DFT results

[transition-state theory on optB88-vdW//r2SCAN+rVV10 (no better than guessing on published processes)] bare Mo(110) versus amorphous Si₃N₄ with 4.3 NH₂ and 4.3 NH per nm², initial uptake of dicarbonyl(methylcyclopentadienyl)(nitrosyl)molybdenum after the inhibitor bis(dimethylamino)dimethylsilane (100 Pa; a layer with a one-molecule gap in each cell wherever it stays), precursor at 10 Pa (remark: r2SCAN+rVV10 missed its lab check on sticking probabilities; first steps on ideal surfaces, not a film's selectivity; one patch of a glass that a learned potential made; the slab has a lower form; this approach missed its lab check on selectivity; uptake on Mo(110) may be too high): log10[uptake rate on Mo(110) / uptake rate on Si₃N₄] at 150 °C = 9.8, log10[uptake rate on Mo(110) / uptake rate on Si₃N₄] at 250 °C = 9.0, log10[uptake rate on Mo(110) / uptake rate on Si₃N₄] at 350 °C = 8.4